First-principles data

| Crystal | System | Theory | Remark | Energy released per atom when isolated adatoms aggregate into the cluster (positive if exothermic) [eV] | Detachment energy of one atom to an isolated adatom [eV] | Formation energy per atom relative to the bulk metal [eV] | Energy released per atom on forming the adsorbed cluster from free gas-phase atoms (positive if exothermic) [eV] |
|---|---|---|---|---|---|---|---|
| Ir 2-mer on monolayer hexagonal BN | lowest form found, unreacted with the surface | r²SCAN+rVV10 | this method missed its lab check | 1.60 | 3.21 | 4.91 | 2.66 |